DFT results

According to the study of a defect (r²SCAN, against HSE06's band edges), interstitial H in Ba1 Na1 Sn1 (space group Imm2, orthorhombic) has a defect's formation energy in mid-gap, under the growth that favours it of 0.34 eV. According to the study of a defect (r²SCAN, against HSE06's band edges), Mg replacing Al in Al2 Cu2 S1 Se3 (space group C2, monoclinic) has a defect's formation energy in mid-gap, under the growth that favours it of -0.04 eV. At the the study of a defect (r²SCAN+rVV10, against HSE06's band edges) level, interstitial H in Cu2 Hf1 Se3 (space group C2/m, monoclinic) shows a defect's formation energy in mid-gap, under the growth that favours it of 1.68 eV. At the the study of a defect (r²SCAN+rVV10, against HSE06's band edges) level, interstitial Ni in S2 Te1 (space group R-3m, rhombohedral) shows a defect's formation energy in mid-gap, under the growth that favours it of 0.18 eV and an interstitial's formation energy in mid-gap, from its element of -1.20 eV. According to the study of a defect (r²SCAN+rVV10, against HSE06's band edges), interstitial H in Zn3TeSe2 (space group Cc) has a defect's formation energy in mid-gap, under the growth that favours it of 2.18 eV. According to the study of a defect (r²SCAN, against HSE06's band edges), Fe on Si's site in BaSiO3 (space group R-3m) has a defect's formation energy in mid-gap, under the growth that favours it of -2.47 eV. According to the study of a defect (r²SCAN+rVV10, against HSE06's band edges), interstitial Na in As1 S2 Sb2 (space group C2/m, monoclinic) has a defect's formation energy in mid-gap, under the growth that favours it of 2.05 eV and an interstitial's formation energy in mid-gap, from its element of -0.10 eV. According to the study of a defect (r²SCAN+rVV10, against HSE06's band edges), interstitial Mn in S2 Sc2 Te1 (space group Immm, orthorhombic) has a defect's formation energy in mid-gap, under the growth that favours it of -0.17 eV and an interstitial's formation energy in mid-gap, from its element of -0.81 eV. According to the study of a defect (r²SCAN+rVV10, against HSE06's band edges), Si replacing S in Mg4 S1 Se3 (space group R3m, rhombohedral) has a defect's formation energy in mid-gap, under the growth that favours it of 2.72 eV. At the the study of a defect (r²SCAN, against HSE06's band edges) level, Ga replacing Si in β-Si3N4 shows a defect's formation energy in mid-gap, under the growth that favours it of 0.38 eV. According to the study of a defect (r²SCAN, against HSE06's band edges), interstitial H in Mg2 S1 Se1 (space group P-4m2, tetragonal) has a defect's formation energy in mid-gap, under the growth that favours it of 1.83 eV. According to the study of a defect (r²SCAN+rVV10, against HSE06's band edges), Li on Ge's site in Ge4TeSe3 (space group Pmn21) has a defect's formation energy in mid-gap, under the growth that favours it of -0.39 eV and a defect's formation energy in mid-gap on its cheapest site, under the growth that favours it of -0.39 eV. According to the study of a defect (r²SCAN+rVV10, against HSE06's band edges), interstitial C in Cd2Sn2SbAs3 (space group C2) has a defect's formation energy in mid-gap, under the growth that favours it of 4.10 eV and an interstitial's formation energy in mid-gap, from its element of 4.10 eV. According to the study of a defect (r²SCAN, against HSE06's band edges, with one trapped carrier's self-interaction removed), Ge replacing As in As1 F6 In1 (space group R-3, rhombohedral) has a defect's formation energy in mid-gap, under the growth that favours it of -1.60 eV. At the the study of a defect (r²SCAN+rVV10, against HSE06's band edges) level, interstitial S in PdP4F12 (space group I-43m) shows a defect's formation energy in mid-gap, under the growth that favours it of 1.28 eV and an interstitial's formation energy in mid-gap, from its element of 0.77 eV. At the the study of a defect (r²SCAN, against HSE06's band edges, with one trapped carrier's self-interaction removed) level, Na replacing Sr in Ba1 O4 Sr3 (space group Pm-3m, cubic) shows a defect's formation energy in mid-gap, under the growth that favours it of -0.96 eV and a defect's formation energy in mid-gap on its cheapest site, under the growth that favours it of -0.96 eV. At the the study of a defect (r²SCAN, against HSE06's band edges) level, interstitial Zn in Ca2 Mg1 O3 (space group P-3m1, trigonal) shows a defect's formation energy in mid-gap, under the growth that favours it of 3.39 eV and an interstitial's formation energy in mid-gap, from its element of 3.39 eV. According to the study of a defect (r²SCAN, against HSE06's band edges), interstitial Mg in Ba1 Mg2 O3 (space group Immm, orthorhombic) has a defect's formation energy in mid-gap, under the growth that favours it of 2.66 eV and an interstitial's formation energy in mid-gap, from its element of 2.18 eV. According to the study of a defect (r²SCAN, against HSE06's band edges), interstitial O in C7 Y4 (space group P21/c, monoclinic) has a defect's formation energy in mid-gap, under the growth that favours it of 2.75 eV and an interstitial's formation energy in mid-gap, from its element of -2.88 eV. According to the study of a defect (r²SCAN+rVV10, against HSE06's band edges), interstitial Ni in HgIn4As4Se (space group R3m) has a defect's formation energy in mid-gap, under the growth that favours it of 1.95 eV and an interstitial's formation energy in mid-gap, from its element of 1.05 eV. At the the study of a defect (r²SCAN, against HSE06's band edges) level, Rh replacing vanadium in β-AgVO3 (space group Cm, monoclinic) shows a defect's formation energy in mid-gap, under the growth that favours it of 1.78 eV. At the the study of a defect (r²SCAN, against HSE06's band edges) level, interstitial H in Ge64 Pt1 (space group R-3m, rhombohedral) shows a defect's formation energy in mid-gap, under the growth that favours it of 1.35 eV. At the the study of a defect (r²SCAN+rVV10, against HSE06's band edges) level, interstitial Be in HoSeBr (space group Pmmn) shows a defect's formation energy in mid-gap, under the growth that favours it of 0.99 eV and an interstitial's formation energy in mid-gap, from its element of 0.98 eV. At the the study of a defect (r²SCAN, against HSE06's band edges) level, interstitial Fe in Hf1 O4 Zn2 (space group C2/m, monoclinic) shows a defect's formation energy in mid-gap, under the growth that favours it of 0.91 eV and an interstitial's formation energy in mid-gap, from its element of 0.91 eV. At the the study of a defect (r²SCAN, against HSE06's band edges, with one trapped carrier's self-interaction removed) level, Li replacing Be in Be1 Cd3 O4 (space group Pmn21, orthorhombic) shows a defect's formation energy in mid-gap, under the growth that favours it of 1.55 eV and a defect's formation energy in mid-gap on its cheapest site, under the growth that favours it of 1.55 eV. At the the study of a defect (r²SCAN, against HSE06's band edges, with one trapped carrier's self-interaction removed) level, K replacing Sr in CaFe2O4-type SrY2O4 shows a defect's formation energy in mid-gap, under the growth that favours it of -0.37 eV. According to the study of a defect (r²SCAN, against HSE06's band edges, with one trapped carrier's self-interaction removed), Na replacing Zn in wurtzite ZnSe has a defect's formation energy in mid-gap, under the growth that favours it of 0.45 eV. At the the study of a defect (r²SCAN+rVV10, against HSE06's band edges, with one trapped carrier's self-interaction removed) level, Ag replacing Cd in Cd1 Mg1 Se2 (space group P-4m2, tetragonal) shows a defect's formation energy in mid-gap, under the growth that favours it of 0.64 eV. At the the study of a defect (r²SCAN, against HSE06's band edges) level, Sr on Y's site in Y4Al4O11 (space group P1) shows a defect's formation energy in mid-gap, under the growth that favours it of -0.55 eV. According to the study of a defect (r²SCAN+rVV10, against HSE06's band edges), interstitial Mg in O4 Sn3 (space group P21/c, monoclinic) has a defect's formation energy in mid-gap, under the growth that favours it of 1.93 eV and an interstitial's formation energy in mid-gap, from its element of -1.20 eV. According to the study of a defect (r²SCAN+rVV10, against HSE06's band edges, with one trapped carrier's self-interaction removed), S replacing Se in O5 Se2 (space group P21/c, monoclinic) has a defect's formation energy in mid-gap, under the growth that favours it of -0.49 eV. According to the study of a defect (r²SCAN, against HSE06's band edges), Si replacing N in B9 Mg1 N1 (space group R-3m, rhombohedral) has a defect's formation energy in mid-gap, under the growth that favours it of 3.88 eV and a defect's formation energy in mid-gap on its cheapest site, under the growth that favours it of 3.88 eV.